Simulation summary

With r²SCAN+rVV10, we obtain for rhombohedral CuPS3 (R-3, rhombohedral) a ρλ along the worst axis of 206 ×10⁻¹⁶ Ω m² and a spin polarization of the current of -58 %.
With r²SCAN, we obtain for orthorhombic Au10Pd2La (Fmmm, orthorhombic) a ρλ along the worst axis of 26.0 ×10⁻¹⁶ Ω m².
Calculations on orthorhombic Ni4Co3Hf2 (Fmmm, orthorhombic) with r²SCAN yield a ρλ along the worst axis of 19.8 ×10⁻¹⁶ Ω m².
With r²SCAN, we obtain for monoclinic MgSi (P2_1/m, monoclinic) a ρλ along the worst axis of 60.5 ×10⁻¹⁶ Ω m².
Calculations on Ca3AgGa3Si2 (P-62m) with r²SCAN yield a ρλ along the worst axis of 37.2 ×10⁻¹⁶ Ω m².
Calculations on monoclinic W2Nb4Ge3C3 (C2/c, monoclinic) with r²SCAN yield a ρλ along the worst axis of 18.4 ×10⁻¹⁶ Ω m².
Calculations on tetragonal Ir9TiZr2 (P4/mmm, tetragonal) with r²SCAN yield a ρλ along the worst axis of 10.8 ×10⁻¹⁶ Ω m².
Calculations on BaNiSn (P21/c) with r²SCAN yield a ρλ along the worst axis of 76.1 ×10⁻¹⁶ Ω m².
With r²SCAN, we obtain for Sc4Ni3Ga (R-3m) a ρλ along the worst axis of 15.1 ×10⁻¹⁶ Ω m².
Calculations on orthorhombic Pd3Y2P (Fmmm, orthorhombic) with r²SCAN yield a ρλ along the worst axis of 206 ×10⁻¹⁶ Ω m².
Calculations on tetragonal TiDyGe (P4/nmm, tetragonal) with r²SCAN yield a ρλ along the worst axis of 61.9 ×10⁻¹⁶ Ω m² and a spin polarization of the current of -15 %.
With r²SCAN, we obtain for Pd8AgSb2 (Immm) a ρλ along the worst axis of 19.9 ×10⁻¹⁶ Ω m².
With r²SCAN, we obtain for CeZn2 (Imma) a ρλ along the worst axis of 20.0 ×10⁻¹⁶ Ω m².
With r²SCAN, we obtain for monoclinic InPdLa4 (C2/c, monoclinic) a ρλ along the worst axis of 35.4 ×10⁻¹⁶ Ω m².
With r²SCAN, we obtain for rhombohedral ordered Ag3Ga0.5Al0.5 (R-3, rhombohedral) a ρλ along the worst axis of 14.7 ×10⁻¹⁶ Ω m².
Calculations on rhombohedral Ni2S3 (nickel(III) sulfide) (R-3c, rhombohedral) with r²SCAN yield a ρλ along the worst axis of 37.8 ×10⁻¹⁶ Ω m².
With r²SCAN, we obtain for hexagonal MnScP (P-62m, hexagonal) a ρλ along the worst axis of 69.6 ×10⁻¹⁶ Ω m² and a spin polarization of the current of -3 %.
With r²SCAN, we obtain for monoclinic Au3Pd6Sb (P2_1/m, monoclinic) a ρλ along the worst axis of 21.3 ×10⁻¹⁶ Ω m².
Calculations on orthorhombic OsTb2B6 (Pbam, orthorhombic) with r²SCAN yield a ρλ along the worst axis of 125 ×10⁻¹⁶ Ω m².
With r²SCAN, we obtain for hexagonal InAg5Mg3 (P6_3/mcm, hexagonal) a ρλ along the worst axis of 17.2 ×10⁻¹⁶ Ω m².
Calculations on orthorhombic Pd2Mg3Y (Immm, orthorhombic) with r²SCAN yield a ρλ along the worst axis of 32.4 ×10⁻¹⁶ Ω m².
Calculations on Li2SrCu2As2 (R-3m) with r²SCAN yield a ρλ along the worst axis of 105 ×10⁻¹⁶ Ω m².
Calculations on tetragonal FeVTi2 (P4/mmm, tetragonal) with r²SCAN yield a ρλ along the worst axis of 21.0 ×10⁻¹⁶ Ω m².
With r²SCAN, we obtain for monoclinic PdCo5 (C2/m, monoclinic) a ρλ along the worst axis of 9.63 ×10⁻¹⁶ Ω m² and a spin polarization of the current of 64 %.